[r2SCAN with a full core hole] InGaZnO4 (amorphous), O atom (neighbours Ga at 1.88 Å (which has 4 O), Zn at 1.95 Å (4 O), Ga at 1.98 Å (4 O), Zn at 2.26 Å (5 O)), defect-free, quenched sample 5, 1 eV broadening, energy scale calibrated to ZnO's measured peak (remark: such values missed their lab check; a learned potential made the glass): onset of the O K-edge absorption (where the cross-section reaches 0.25 Mb) = 532.98 eV, centroid of the O K-edge absorption (over 528 to 548 eV) = 538.48 eV, peak energy of the O K-edge absorption (the only peak) = 534.9 eV
[HISS] quartz (SiO2) (P3221), sulfur–vacancy defect pair (SO–VO), net spin 0 μB at charge 0 and 1 μB at charge -1 (remark: the same atoms are lower as another defect; such values missed their lab check): relaxation energy (charge 0, from the geometry of charge -1) = 1.82 eV, Huang Rhys factor (charge 0, from the geometry of charge -1) = 62, effective phonon energy (charge 0, along the 0/-1 configuration coordinate) = 25 meV, effective phonon energy (charge -1, along the 0/-1 configuration coordinate) = 26 meV, emission width at 0 K (hole capture at charge -1) = 0.65 eV